With LAK on r²SCAN geometries, we obtain for a Ga atom (bonded to 4 O; 3.68 Å from the defect) at interstitial H (charge -1; as a hydroxyl; nearest metals Ga at 2.2 Å, Ga at 2.4 Å, In at 2.7 Å, In at 3.0 Å and Ga at 3.2 Å) in amorphous indium gallium oxide with an atomic In:Ga ratio of 1:5 (remark: such values missed their lab check; a learned potential made the glass; metals trap two of the electrons, and in HSE06 such forms are almost never as stable as charge +1; includes a lasting rearrangement of the glass) a ⁷¹Ga quadrupolar coupling constant C_Q of 16.0 MHz.
With LAK on r²SCAN geometries, we obtain for a Ga atom (bonded to 5 O at 1.86 to 2.15 Å) in amorphous Ga-Zn oxide (Ga:Zn = 2:1) (defect-free, quenched sample 5) (remark: such values missed their lab check; a learned potential made the glass) a ⁷¹Ga quadrupolar coupling constant C_Q of -8.3 MHz.